DFT results

hydroxyl-covered anatase TiO$_{2}$(001) with a terminal OH density of 4.7 × 10¹⁴ cm⁻², C atom (in C6H18N3Zr; bonded to 3 H and N; one of 6 alike) of the adsorbed product of the step O-H* + Zr(NMe2)4 → O-Zr(NMe2)3* + HNMe2, adsorbed at an areal density of 0.78/nm²
functional: r2SCAN ΔSCF on r2SCAN+rVV10 geometries
remark: not checked against measurements; the real surface's full reconstruction is left out; the product may have lower forms
core-level C 1s binding-energy shift (relative to C bonded to 3 H and N in gaseous Zr(NMe2)4, a mean over 8 such atoms): -0.13 eV
initial-state part of the C 1s shift (relative to C bonded to 3 H and N in gaseous Zr(NMe2)4, a mean over 8 such atoms): 1.16 eV
final-state (screening) part of the C 1s shift (relative to C bonded to 3 H and N in gaseous Zr(NMe2)4, a mean over 8 such atoms): -1.29 eV

w-aluminium nitride, substitutional Pt impurity at the Al site, charge -1, spin 1, about Cs symmetry, nucleus: N with 4 Al at 1.90 to 1.91 Å, 3.05 Å from the atom with the most spin
functional: r2SCAN on HSE06 geometries
remark: in a test radical the isotropic part was over 25% off the all-electron value
isotropic ¹⁴N hyperfine coupling a: 7.31 MHz
axial ¹⁴N hyperfine coupling b (A∥ = a + 2b): 1.06 MHz

clean monoclinic HfO$_{2}$($\bar{1}$11) surface, N atom (in C6H4N3; bonded to N and C) of reacted benzotriazole (split into C6H4N3 (on Hf) and H (on O)), adsorbed at an areal density of 0.76/nm²
functional: r2SCAN ΔSCF on r2SCAN+rVV10 geometries
remark: not checked against measurements; other products may be lower
core-level N 1s binding-energy shift (relative to N bonded to N and C in gaseous benzotriazole): -1.00 eV
initial-state part of the N 1s shift (relative to N bonded to N and C in gaseous benzotriazole): 0.43 eV
final-state (screening) part of the N 1s shift (relative to N bonded to N and C in gaseous benzotriazole): -1.43 eV

N on O's site near the interface of amorphous HfO2 on amorphous InGa3Zn2O8, 2.3 Å into the amorphous InGa3Zn2O8 from interface 1, at a site bonded to 2 Ga + 1 In
functional: HSE06 hybrid DFT
remark: one site in one model; the glass itself may hold the carrier; includes a wider rearrangement of the stack; not converged with the cell's size; its depth differs with its charge; this method missed its lab check
transition level above valence band of amorphous InGa3Zn2O8 (+4/+1): 2.31 eV
transition level below conduction band of amorphous InGa3Zn2O8 (+4/+1): 0.55 eV
transition level above valence band of amorphous HfO2 (+4/+1): 1.82 eV
transition level below conduction band of amorphous HfO2 (+4/+1): 3.74 eV

trimolybdenum silicide (Pm$\bar{3}$n), S interstitial defect, lowest-energy site, S coordinated by 1 Si and 4 Mo, host Si pushed off lattice sites
functional: r2SCAN meta-GGA
shortest S-Si distance: 1.98 Å
shortest S-Mo distance: 2.20 Å
distance of S from the nearest ideal Si site (a vacated one): 1.21 Å

amorphous InGaZnO_x (In/Ga/Zn molar ratio 2/3/1), O atom (bonded to 1 In and 2 Ga; 3.90 Å from the defect) at interstitial H (charge -1; as a hydroxyl; nearest metals Zn at 2.3 Å, Ga at 2.5 Å, In at 2.7 Å, In at 3.0 Å and Ga at 3.1 Å)
functional: LAK on r2SCAN geometries
remark: such values missed their lab check; a learned potential made the glass; it may ionize in a larger cell; metals trap two of the electrons, and in HSE06 such forms are almost never as stable as charge +1; includes a lasting rearrangement of the glass
quadrupole coupling C_Q of ¹⁷O: 2.70 MHz

excess oxygen atom in a-Mo$_{36}$Si$_{18}$N$_{46}$, one cell, peak of the easiest percolating path (highest saddle), atoms nearby Si 1.77 Å, Mo 2.04, 2.14, 2.37, 2.51, 2.61 Å, bare DFT energy without ZPE
functional: RPBE on rescaled r2SCAN geometries
remark: not checked against measurements; a most stable site has a host atom moved to another place, and a lower one may have been missed; for H in metallic glasses such barriers are mostly above the measured ones; a learned potential made the glass
activation energy of diffusion: 3.19 eV

ligand-transfer intermediate in the gas-phase reaction IrCl(CO)$_{3}$ + SiH(CH$_{3}$)$_{3}$ → IrH(CO)$_{3}$ + SiCl(CH$_{3}$)$_{3}$, singlet spin state, its reacting bonds limited to the old iridium–chlorine and the new iridium–hydrogen
functional: ωB97X-D3(BJ)
Si-Cl distance (bond that the reaction forms): 3.22 Å
Si-Cl Mayer bond order (bond that the reaction forms): 0.08